DFT-r2SCAN gives the (100) surface of V3B2 (P4/mbm) (ending in half a plane of V over B) a surface energy of 4.1 J/m2.
r²SCAN with HSE06 band edges predicts that Li on Zn's site in ZnSn2O5 (Cmcm) has an emission width at 300 K (electron capture at charge 0) of 0.57 eV.
DFT-r2SCAN gives the (10-2) surface of LuTa3O9 (P21/m) (ending in 2 O over 2 O and O, from the bulk band edges) an electron affinity of 4.0 eV.
DFT-r2SCAN gives the (110) surface of Ca2MnGaO5 (Ima2) (ending in half a plane of Mn over CaO) a work function of 3.3 eV.
r²SCAN+rVV10 with HSE06 band edges predicts that a F-for-Se substitution in Mg4SnSe6 (Cc) (Wyckoff site 4a, x = 0.12, y = 0.27, z = 0.29) has a transition level above valence band (+1/-1) of 1.44 eV and a transition level below conduction band (+1/-1) of 1.24 eV.
RPA+ on r²SCAN's orbitals predicts that P interstitial migration in α-quartz SiO2 (charge state -1) (remark: this method missed its lab check) has a migration barrier (along [0 0 1]) of 1.38 eV.
r²SCAN with HSE06 band edges gives a N-for-Se substitution in Ga2GeSe (I-42d) (in the growth limit that most favours this defect) a formation energy with Fermi level in mid gap of 1.63 eV.
DFT-HSE06 gives a Zn-for-Ga substitution in GaN a net spin moment (charge 0) of 1 μB and a net spin moment (charge -1) of 0 μB.
DFT-r2SCAN predicts that the (001) surface plane of Mg3ZnIn2 (P4/mmm) (top layer Mg, then Zn and, on the other side, top layer In, then Mg) has a mean surface energy of 0.72 J/m² and a mean tensile surface stress averaged over directions of 0.2 N/m.
DFT-r2SCAN predicts that the (130) surface plane of Sc2TaRu3 (Cmmm) (top layer a half layer of Ru, then Sc2Ta) has a tensile surface stress averaged over directions of 0.9 N/m.
DFT-r2SCAN predicts that the (010) surface of Hf3Fe2Si3 (Cmcm) (ending in 2 Hf over 2 Si) has a moment within spheres of topmost atoms (Fe) of 1.91 μB.
r²SCAN+rVV10 with HSE06 band edges predicts that a Mg-for-Al substitution in defect chalcopyrite CdAl2Te4 (Wyckoff 2c, x = 0, y = 0.5, z = 0.25, in the chemical potential limit that most favors the defect) (remark: further charges may be stable) has a formation energy with Fermi level at valence band top (charge 0) of 1.00 eV and a formation energy with Fermi level at valence band top (charge -1) of 1.43 eV.
DFT-r2SCAN predicts that a Si vacancy in 4H-SiC (P6_3mc) (remark: v_Si(+1) can rearrange into a lower defect; v_Si can rearrange into a lower defect; at or just beyond a band edge in HSE06) has a transition level above valence band (+1/0) of -0.17 eV.
r²SCAN+rVV10 predicts that a randomly substituted solid solution of Ge0.938Fe0.062Se2 (I-42d) has a mixing energy of 9.9 meV/atom, an interaction parameter of 0.508 eV per shared site, a net spin moment of 0.08 μB/atom, a density of 4.76 g/cm³ and a volume above Vegard's law of 0.1 %.
DFT-r2SCAN gives the (20-3) surface plane of La2AuP2O (C2/m) (top layer P, then O) an outer atoms move out from slab middle (P) of -0.17 Å.
DFT-HSE06 gives a Sn vacancy in Sn3TeSe8 (R-3m) a transition level above valence band (+2/+1) of 0.26 eV, a transition level below conduction band (+2/+1) of 0.05 eV, a transition level above valence band (+1/0) of 0.29 eV and a transition level below conduction band (+1/0) of 0.01 eV.
DFT-r2SCAN gives a neutral Ag vacancy in Sc4PdAg3 (P4/mmm) (Wyck. 2h, x/a = 0.5, y/b = 0.5, z/c = 0.25, Ag-rich chemical potentials) a unrelaxed formation energy of 1.47 eV and a change of net moment of 0.0 μB.
r²SCAN+rVV10 with HSE06 band edges predicts that Mg on Al's site in In2AlSb3 (I-4m2) has a transition level above valence band (0/-1) of 0.02 eV and a transition level below conduction band (0/-1) of 0.91 eV.
DFT-r2SCAN predicts that the (001) surface plane of Sr2Mg(BO3)2 (C2/m) (top layer Sr, then 2 O) has a surface energy of 0.6 J/m2.
r²SCAN with HSE06 band edges gives an In-on-S antisite in CaIn2S4 (Cccm) (8l Wyckoff site, x = 0.21, y = 0.93, z = 0, chemical potential limit most favouring the defect) (remark: further charges may be stable) a formation energy with Fermi level at valence band top (charge -3) of 11.15 eV.
DFT-HSE06 predicts that Mg interstitial migration in ZnSe (charge state +2) has a migration barrier (in all three dimensions) of 0.81 eV.
r²SCAN+rVV10 predicts that NaInGeS3 (P2_1/m) has a layer thickness between outermost nuclei of 9.45 Å, a layer spacing in the crystal of 10.63 Å and a shortest contact between layers of 2.96 Å.
DD-RSH-CAM predicts that a F vacancy in CaF2 (Fm-3m) has an emission width at 300 K (hole capture at charge 0) of 0.83 eV.
r²SCAN with HSE06 band edges predicts that interstitial O in MoO3 (Pna2_1) (remark: further charges may be stable) has a transition level above valence band (0/-2) of 2.26 eV and a transition level below conduction band (0/-2) of 0.82 eV.